Computed values

Compound	Space group	Theory	Result	measured
cubic perovskite CsHgF₃	-	self-consistent phonons (a learned potential corrected by r2SCAN, on DFT's structure as the potential relaxed it when warm)	SCPH phonon free energy at 300 K using a machine-learned potential corrected to r2SCAN -44.5 meV per atom; anharmonicity metric σA (SCPH, T = 300 K, relaxed with an MLFF corrected to the r2SCAN level) 0.4	-
Ta₃Ru₄Rh₂B₆	P1, no. 1	GGA-PBE	ΔHf -0.54 eV/atom	-
SrPdSi	P2₁3, no. 198	r2SCAN meta-GGA	ρph(300 K) along the best-conducting direction (r2SCAN) 28.98 micro-ohm cm; maximum-to-minimum directional resistivity ratio from the r²SCAN functional 1; phonon contribution to the resistivity at 77 K (Ziman formula, r2SCAN meta-GGA) 4.45 micro-ohm cm; r2SCAN phonon-limited TCR at 300 K 0.37 % per K; Drude relaxation time at 300 K 25.8 fs; Drude plasma frequency calculated with r2SCAN 2.56 eV	-
CaMoO₃	Imma, no. 74	GGA-PBEsol	D_calc 5.24 g/cm3; N(EF) 0.47 per eV per atom	CaMoO3 (perovskite type, Pnma): density 5.171 g/cm³ (X-ray cell volume)